MACE-MPA-0 (machine-learned potential) run on NbTiO4 (100) in No. 65, 16.6 Å thin film finished: γ_surf = 0.6 J m-2
PBEsol run on ZnMgSe2 in No. 160, neutral zinc-site vacancy, 28-atom simulation cell (remark: doubtful: the moment doesn't fit the electron count, so bands are partly filled on this k-mesh) finished: net spin magnetic moment per cell = 1.821 Bohr magnetons, maximum local spin moment = 0.185 Bohr magnetons
PBEsol run on Fe2BaPAs (100) in No. 107, 7.7 Å thin film (remark: doubtful) finished: nearest-neighbor distance averaged over all atoms = 2.397 Å, slab thickness between the outermost nuclei = 6.033 Å, min. internuclear distance = 2.113 Å
PBEsol+D3(BJ) run on InAlO3 in No. 161 finished: m_h* (harmonic average over directions) = 2.906 mₑ, Voigt–Reuss–Hill shear modulus = 106.2 GPa, E_Hill = 265.6 GPa, max. Γ phonon freq. (computed cell) = 705.3 cm⁻¹, E_mix (ref. In2O3 and Al2O3, both R-3c) = 14.59 meV atom⁻¹, Poisson's ratio (Voigt–Reuss–Hill average) = 0.251
PBEsol run on Pt2GeSi in Pmc21, (010) surface, 6.0 Å film finished: γ_surf = 1.9 J m-2
MACE-MPA-0 (machine-learned potential) run on Mg4ZnO5 in C2/m (remark: without LO-TO splitting) finished: top zone-centre optical mode = 546 cm⁻¹
PBE run on Ca2Sr2SiGe (100) in No. 31, 4.9 Å thin film (remark: doubtful: it includes the strain energy of another functional's geometry) finished: γ_surf = 0.7 J m-2
r2SCAN+rVV10 run on B3 AlAs (110), 10.1 Å thin film (remark: doubtful: it includes the strain energy of another functional's geometry) finished: γ_surf = 1.0 J m-2
WC run on polar orthorhombic ZrO2 (100), 10.4 Å thin film finished: ionisation energy = 7.4 eV
PBEsol run on VO2 (001) in No. 62, 12.6 Å thin film finished: nearest-neighbor distance averaged over all atoms = 1.802 Å, slab thickness between the outermost nuclei = 11.18 Å, min. internuclear distance = 1.754 Å
r2SCAN run on HfZrSi2O8 in I-4, P substituting for O (site 1 of 2), 1 in 16 finished: net spin magnetic moment per cell = 1 Bohr magnetons, maximum local spin moment = 0.292 Bohr magnetons
r2SCAN run on GeSi5 (100) in No. 44, hydrogen-terminated film, 5.8 Å thick finished: E_vac − E_CBM = 3.3 eV